Calculated properties

According to RPA, on RPBE's structures, the Sc₃Rh₂In₃ (101̄0) surface [P6̄2m] has an adsorption energy of OH in the RPA of -2.24 eV, an adsorption energy of O in the RPA of -2.17 eV and an adsorption energy of O less that of OH in the RPA of 0.07 eV.
At the RPA, on RPBE's structures level, the CdI2-type IrTe₂ (0001) surface shows an adsorption energy of OH in the RPA of 0.80 eV.
According to RPA, on RPBE's structures, the CaAg₂In (110) surface [Fm3̄m] (remark: relaxed again to a volume 9% larger than its try's) has an adsorption energy of OH in the RPA of -1.08 eV.
At the RPA, on RPBE's structures level, the (011) surface of Ag5TlIn7 [Imm2] (remark: relaxed again to a volume 9% larger than its try's) shows an adsorption energy of OH in the RPA of -0.06 eV.
According to RPA, on RPBE's structures, the Pd₇InGe₂ (001) surface [I4/mmm] has an adsorption energy of OH in the RPA of 0.18 eV.